| Compound | Symmetry | System | Method | Ionization potential [eV] |
|---|---|---|---|---|
| Y3VO7 | C2221 | (001) surface, ending in O over O and YV, from the bulk band edges | r2SCAN meta-GGA | 6.44 |
| magnesioferrite (magnesium ferrite) | - | (110) surface plane, terminated by half a plane of O over half a plane of Fe, half a plane of O and MgFeO2, from the bulk band edges | r2SCAN+U | 6.42 |